Computed values

Compound  Space group  Theory  Remark  Alloy formation enthalpy from the C2/m parent compounds Sc₂InN₃ and Sc₂AlN₃ [meV/atom]
InAlSc₄N₆  Cm  GGA-PBE  doubtful: it includes the strain energy of another functional's geometry  1.509